First-principles data

1. ordered CaTe0.75Se0.25 in Pm-3m, Sb dopant on a Se site, 1 in 4: DFT (PBEsol) (remark: doubtful: the moment doesn't fit the electron count, so bands are partly filled on this k-mesh) net spin magnetisation per cell 0.774 Bohr magnetons, highest spin magnetic moment among all atomic sites 0.171 Bohr magnetons
2. Al1 Ga1 O3 in R3, neutral Ga vacancy defect (6-fold site), 40-atom cell: PBE+D3 net spin magnetisation per cell 3 Bohr magnetons, highest spin magnetic moment among all atomic sites 0.183 Bohr magnetons
3. Al2 Ga1 Sb3 in P3m1, Si dopant on a Ga site (site 1 of 2), 1 in 6: DFT (PBEsol) (remark: doubtful) net spin magnetisation per cell 0.324 Bohr magnetons, highest spin magnetic moment among all atomic sites 0.027 Bohr magnetons
4. ordered Ge0.5Si0.5O2 in P21, neutral F in an interstitial position, 24-atom cell: PBEsol+D3(BJ) net spin magnetisation per cell 1 Bohr magnetons, highest spin magnetic moment among all atomic sites 0.601 Bohr magnetons
5. Cd1 Mg6 O7 in R-3m, Cl dopant on an O site (site 1 of 4), 4.76% Cl: r2SCAN meta-GGA (remark: doubtful) net spin magnetisation per cell 0.125 Bohr magnetons, highest spin magnetic moment among all atomic sites 0.010 Bohr magnetons
6. rhombohedral CrCl3 in R-3, neutral Cr vacancy, 32-atom cell: DFT-LDA (remark: doubtful) net spin magnetisation per cell 0.374 Bohr magnetons, highest spin magnetic moment among all atomic sites 2.731 Bohr magnetons
7. Ga5 In1 N6 in Pm, C dopant on a N site (site 6 of 6), 8.33% C: HSE06+D3(BJ) (remark: doubtful) net spin magnetisation per cell 0.001 Bohr magnetons, highest spin magnetic moment among all atomic sites 0.000 Bohr magnetons
8. tetragonal LaVO4 in I41/amd, N substituting for O, 12.5% N: DFT (PBEsol) net spin magnetisation per cell 1 Bohr magnetons, highest spin magnetic moment among all atomic sites 0.502 Bohr magnetons
9. delafossite CuAlO2 in R-3m, Cd dopant on an Al site, 1 in 7: WC net spin magnetisation per cell 0.999 Bohr magnetons, highest spin magnetic moment among all atomic sites 0.111 Bohr magnetons
10. ordered W0.5Mo0.5Se2 in P-3m1, Bi dopant on a Se site (site 2 of 4), 12.5% Bi: PBE+D3(BJ) (remark: doubtful) net spin magnetisation per cell 0.140 Bohr magnetons, highest spin magnetic moment among all atomic sites 0.109 Bohr magnetons
11. spinel CdAl2O4 in Fd-3m, Ga dopant on a Cd site, 1 in 8: DFT-LDA (remark: doubtful) net spin magnetisation per cell 0.000 Bohr magnetons, highest spin magnetic moment among all atomic sites 0.000 Bohr magnetons
12. ilmenite-type MnSnO3, neutral Sn on the Mn site, 40-atom cell: r2SCAN meta-GGA net spin magnetisation per cell 5 Bohr magnetons, highest spin magnetic moment among all atomic sites 4.155 Bohr magnetons
13. Ga3 Se1 Te2, Sb dopant on a Te site (site 4 of 4) in a sheet, 1 in 12: HSE06 hybrid DFT (remark: doubtful) net spin magnetisation per cell 1 Bohr magnetons
14. MoSeTe in P-6m2, As substituting for Se, 1 in 8: HSEsol (remark: doubtful) net spin magnetisation per cell 0.000 Bohr magnetons, highest spin magnetic moment among all atomic sites 0.000 Bohr magnetons
15. InGaAs2 in P3m1, neutral In vacancy (site 3 of 3), 36-atom cell: DFT (PBEsol) (remark: doubtful: the moment doesn't fit the electron count, so bands are partly filled on this k-mesh) net spin magnetisation per cell 0.556 Bohr magnetons, highest spin magnetic moment among all atomic sites 0.113 Bohr magnetons
16. InAl2N3 in P3m1, neutral Al vacancy (site 4 of 4), 48-atom cell: AM05 (remark: doubtful: the moment doesn't fit the electron count, so bands are partly filled on this k-mesh) net spin magnetisation per cell 2.05 Bohr magnetons, highest spin magnetic moment among all atomic sites 0.499 Bohr magnetons
17. Ca6N2SbAs in Fm-3m, neutral Ca interstitial, 30-atom cell: optB86b-vdW (remark: doubtful: the moment doesn't fit the electron count, so bands are partly filled on this k-mesh) net spin magnetisation per cell 0.667 Bohr magnetons, highest spin magnetic moment among all atomic sites 0.115 Bohr magnetons
18. ordered W0.75Mo0.25O3 in P4mm, N dopant on an O site (site 5 of 6), 8.33% N: rSCAN net spin magnetisation per cell 1 Bohr magnetons, highest spin magnetic moment among all atomic sites 0.447 Bohr magnetons
19. Cd2 Mg1 Se1 Te2 in P3m1, Bi dopant on a Se site, 1 in 4: DFT (PBE) (remark: doubtful) net spin magnetisation per cell 0.440 Bohr magnetons, highest spin magnetic moment among all atomic sites 0.088 Bohr magnetons
20. monoclinic ZrO2, neutral Zr vacancy defect, 24-atom cell: r2SCAN meta-GGA net spin magnetisation per cell 4 Bohr magnetons, highest spin magnetic moment among all atomic sites 0.810 Bohr magnetons
21. Co1 O4 Zn3 in Pm, Al dopant on a Zn site (site 3 of 3), 1 in 12: r2SCAN meta-GGA net spin magnetisation per cell 0.000 Bohr magnetons, highest spin magnetic moment among all atomic sites 2.365 Bohr magnetons
22. N2 O1 Si1 Ti1 in Cc, Cl dopant on an O site, 25% Cl: r2SCAN meta-GGA net spin magnetisation per cell 1 Bohr magnetons, highest spin magnetic moment among all atomic sites 0.396 Bohr magnetons
23. NaLiSbNbO6 in R3, Ti substituting for Sb, 1 in 4: DFT (PBEsol) (remark: doubtful) net spin magnetisation per cell 0.098 Bohr magnetons, highest spin magnetic moment among all atomic sites 0.007 Bohr magnetons
24. La1 Lu1 O6 Y2 in P3m1, Sn dopant on a Lu site, 1 in 4: r2SCAN meta-GGA (remark: doubtful) net spin magnetisation per cell 1 Bohr magnetons, highest spin magnetic moment among all atomic sites 0.126 Bohr magnetons
25. Al7 As1 Sb6 in R3m, neutral Al vacancy defect (site 2 of 7), 42-atom cell: DFT (PBEsol) (remark: doubtful: it relaxed to a cell whose proportions differ from the given one's by over 8%) net spin magnetisation per cell 0.707 Bohr magnetons, highest spin magnetic moment among all atomic sites 0.075 Bohr magnetons
26. Al5 In1 P6 in P3m1, neutral P vacancy defect (site 5 of 6), 48-atom cell: r2SCAN meta-GGA (remark: doubtful: the moment doesn't fit the electron count, so bands are partly filled on this k-mesh) net spin magnetisation per cell 0.778 Bohr magnetons, highest spin magnetic moment among all atomic sites 0.057 Bohr magnetons
27. beta-Si3N4 in P63/m, neutral Si vacancy, 28-atom cell: PBE+D2 (remark: doubtful: the moment doesn't fit the electron count, so bands are partly filled on this k-mesh) net spin magnetisation per cell 3.888 Bohr magnetons, highest spin magnetic moment among all atomic sites 0.628 Bohr magnetons
28. TiS3 in P21/m, N substituting for S (site 2 of 3), 1 in 24: r2SCAN+D3(BJ) net spin magnetisation per cell 1 Bohr magnetons, highest spin magnetic moment among all atomic sites 0.072 Bohr magnetons
29. InGaTe2, Hg substituting for Ga in a sheet, 1 in 9: DFT (PBE) (remark: doubtful: a missing or small moment may come from starting with too little spin, or none) net spin magnetisation per cell 0.000 Bohr magnetons, highest spin magnetic moment among all atomic sites 0.000 Bohr magnetons
30. Ge3 N4 in I-43d, B dopant on a Ge site, 1 in 12: DFT-LDA net spin magnetisation per cell 1 Bohr magnetons, highest spin magnetic moment among all atomic sites 0.110 Bohr magnetons
31. F6 Fe1 K1 Rb2 in Fm-3m, Sr dopant on a K site, 1 in 4: DFT (PBEsol) net spin magnetisation per cell 19 Bohr magnetons, highest spin magnetic moment among all atomic sites 3.807 Bohr magnetons
32. Hf1 S4 Sn1 in P3m1, Cl dopant on a S site (site 3 of 4), 1 in 16: r2SCAN+D3(BJ) (remark: doubtful) net spin magnetisation per cell 0.334 Bohr magnetons, highest spin magnetic moment among all atomic sites 0.062 Bohr magnetons